Within BEEF-vdW on rev-vdW-DF2 geometries, an ordered monolayer of the phosphonic acid C7H9O3P (R-PO(OH)2 → RPO3H* + ½ H2, R = benzyl) on pristine Rh(111) (surface density 4.02 molecules per nm², 2 in each cell) (remark: not checked against measurements) is found to have a SAM formation energy per molecule vs the unfunctionalized surface and gas-phase precursor (negative if exothermic) of -1.19 eV and a WF of the uncoated surface of 5.36 eV.

Within r²SCAN on r²SCAN+rVV10 geometries, an N atom (in C10H26MoN3O; bonded to C and Mo) of the adsorbed product of the step O-Mo(NtBu)2(NMe2)* + H2O → O-Mo(NtBu)(NHtBu)(NMe2)(OH)* (earlier: Mo(NtBu)2(NMe2)2 binds at O-H and loses NMe2 as HNMe2) on low-cristobalite SiO2 (101) facet terminated by single silanols at 4.9/nm² (coverage = 0.61/nm2) (remark: the product may have lower forms) is found to have a Bader atomic charge q(N) in the electronic ground state of -1.05 e, a q_Bader(N) with the core hole (hole charge included) of -1.02 e and a core-hole-induced increase in the adsorbate's Bader electron count (overestimates CT) of 0.17.

a Si dangling bond (backed by one Ge, one O and one Si) with added H near the interface of SiO2 on Si0.5Ge0.5(001) strained to Si (distance from interface 2 into the Si0.5Ge0.5: 0.7 Å) was studied in DFT (r2SCAN) (remark: one site in one model; this method missed its lab check), where its Si–H interatomic distance, q = 0 equals 1.461 Å, its harmonic Si-H stretch wavenumber, charge state 0 equals 2368 cm⁻¹, its Si-H stretching-mode wavenumber including anharmonicity, charge state 0 equals 2313 cm⁻¹, its harmonic Si–deuterium stretch wavenumber, q = 0 equals 1704 cm⁻¹ and its anharmonic Si-D stretch wavenumber at charge state 0 equals 1675 cm⁻¹.

Within DFT (r2SCAN), Mg on Ga's site near the interface of amorphous SiO2 on amorphous InGaZnO4 (model 2) (3.9 Å into the amorphous InGaZnO4 from interface 1) (remark: one site in one model; a metastable level in HSE06; involves a charge at which the stack's own anions bond to each other; the same calculation in HSE06 missed its lab check) is found to have an ε(+1/0) − E_VBM, a-InGaZnO4 of 0.55 eV.

Within DFT (r2SCAN), cubic silver (Fm-3m) (tensile axis ∥ [211], all other σij = 0) is found to have a transverse strain ε⊥ orthogonal to [01-1] and the load under an applied tensile strain of 1% of -0.3 %, a transverse strain ε⊥ orthogonal to [01-1] and the load under an applied tensile strain of 2.5% of -0.7 %, a transverse strain ε⊥ orthogonal to [01-1] and the load under an applied tensile strain of 5% of -1.5 % and a transverse strain ε⊥ orthogonal to [01-1] and the load under an applied tensile strain of 7.5% of -2.5 %.

A C atom (in C5H2F6O2; bonded to 3 F and C; one of 2 alike) of reacted hexafluoroacetylacetone (enol) (inserted into a surface Si-Si bond) on (OH + H)/Si(100)-(2×1) (one pair per dimer, all OH on one side of the row) (coverage = 0.85/nm2) was studied in r²SCAN ΔSCF on r²SCAN+rVV10 geometries (remark: not checked against measurements; the surface is metastable, as it has a lower form; other products may be lower), where its initial-state part of the C 1s shift (relative to C bonded to 3 F and C in gaseous Hhfac, a mean over 2 such atoms) equals -0.81 eV.

A surface Al atom (bonded to 3 N and F; 1.8 Å below the adsorbate-free surface's top heavy atom; Al-N 1.86 to 1.93 Å, Al-F 1.90 Å) beside intact adsorbed AlCl3 on AlN(0001) slab with three F adatoms per four first-layer Al atoms (coverage = 1.00/nm2) was studied in r²SCAN on r²SCAN+rVV10 geometries (remark: the slab has an unscreened polarization field; partly dissociated, with a bond stretched by over 18%; at best metastable, as a reacted form is lower; a bond of the surface opens), where its Bader atomic charge q(Al) in the electronic ground state equals 2.43 e and its q_Bader(Al) with the core hole (hole charge included) equals 2.69 e.

the rupture of the Si–N bond of Si(NH2)2(OH)-N(SiH3)2 (a molecular model of silicon nitride) by the OH⁻ anion together with the N(CH3)4⁺ cation in water (associative mechanism, 3 additional explicit waters, preformed etchant complex at 1 mol/L) was studied in PBE0-D3(BJ)/SMD//B3LYP-D4 (remark: this method missed its lab check), where its Gibbs energy change ΔG for forming the prereaction complex from the separated reactants at 25 °C equals -13.7 kJ mol⁻¹, its relative Gibbs energy of TS1 (Si-O bond forming and H transfer, 25 °C, separated reactants taken as zero) equals 50.7 kJ mol⁻¹, its G(adduct intermediate) − G(separated reactants) at 25 °C equals 19.5 kJ mol⁻¹, its ΔG(TS2, Si–N cleavage + H transfer) vs. separated reactants at 25 °C equals 51.9 kJ mol⁻¹ and its G_rel of the product complex (25 °C, reference: infinitely separated reactants) equals -28.9 kJ mol⁻¹.

The etch reaction SnF4(s) + 2 Htfac(g) → SnF2(tfac)2(g) + 2 HF(g) (tfac = trifluoroacetylacetonate) of SnF4 (bulk) (I4/mmm) was studied in r²SCAN+rVV10, where its energy of the overall reaction per atom removed equals 1.22 eV.

Within r²SCAN+rVV10, a Cl atom (in Cl3Ti; bonded to Ti; accepting an H bond from O; one of 3 alike) of the adsorbed product of the step O-H* + TiCl4 → O-TiCl3* + HCl on Si0.5Ge0.5(100) with Si–OH and Ge–H on every dimer, alternating sides along the dimer row (coverage = 0.82/nm2) (remark: one random arrangement of the alloy; the product may have lower forms) is found to have a bond distance R(Cl–Ti) of 2.21 Å, a H···A hydrogen-bond length (accepted from O) of 2.51 Å and a vertical position with respect to the top non-H surface atom prior to adsorption of 1.7 Å.

Within r²SCAN+rVV10//rev-vdW-DF2, RuCl4 adsorbed on Ru/Si-terminated CsCl-type RuSi(110) precovered with 4.1 N(CH3)2 per nm² (0.97 nm² cell) (remark: the same calculation in rev-vdW-DF2 missed its lab check on clean surfaces; the surface itself rearranges; the layer rearranges into a higher form than its reference, and a lower one may exist; an adsorbed state may be short-lived; may be bound too weakly, as this method favours another spin) is found to have an adsorption energy (negative values indicate binding) of -1.81 eV and a change in E_ads with respect to the pristine surface (positive = less strongly bound) of 2.79 eV.

Si2H6 adsorbed on Ni-terminated δ-Ni2Si(100) (axes b < a < c) precovered with 5.7 CO per nm² (1.05 nm² surface supercell) was studied in RPBE//rev-vdW-DF2 (remark: the same calculation in rev-vdW-DF2 missed its lab check on clean surfaces; an adsorbate has partly split; it may split as it lands), where its adsorption energy (negative values indicate binding) equals -0.09 eV and its change in E_ads with respect to the pristine surface (positive = less strongly bound) equals 1.97 eV.